Within PBEsol on HSE06 geometries, a Fe substitutional on Ga next to a Ca substitutional on Ga in monoclinic gallium oxide (charge +1, spin 3/2, on the Ga site with 6 O at a mean 2.00 Å and the Ga site with 6 O at a mean 2.00 Å, about C1 symmetry, nucleus: Fe with 6 O at 1.74 to 1.96 Å, part of the defect and with the most spin) (remark: transition-metal guests' couplings missed their lab check; the ground state is unsure; the orbital term is left out, and may be large) is found to have an isotropic hyperfine constant a of iron-57 of -13.1 MHz and an anisotropic ⁵⁷Fe hyperfine coupling constant b (A∥ = a + 2b) of -0.62 MHz.